First-principles data

- AlN, vacancy on the Al sublattice complexed with a substitutional Ga impurity at the Al site, charge -3, atom: N with 3 Al at 1.78 to 1.80 Å, 2.1 Å from the defect: r2SCAN ΔSCF (remark: such values missed their lab check) core-level N 1s binding-energy shift (relative to the perfect crystal) -3.02 eV, initial-state part of the N 1s shift (relative to the perfect crystal) -2.94 eV, final-state (screening) part of the N 1s shift (relative to the perfect crystal) -0.08 eV
- a-InGaZnO4 with OH coverage of 6.9 nm⁻², N atom (bonded to 2 C and Hf; N-C 1.45 Å, N-Hf 2.01 Å; one of 2 alike) of intact adsorbed Hf(NEtMe)4, adsorbate coverage of 0.43 per nm²: PBEsol ΔSCF on r2SCAN+rVV10 geometries (remark: not checked against measurements; one small patch, and a learned potential made the glass; the surface is metastable, as it has a lower form; at best metastable, as a reacted form is lower) core-level N 1s binding-energy shift (relative to N bonded to 2 C and Hf in gaseous Hf(NEtMe)4) -0.27 eV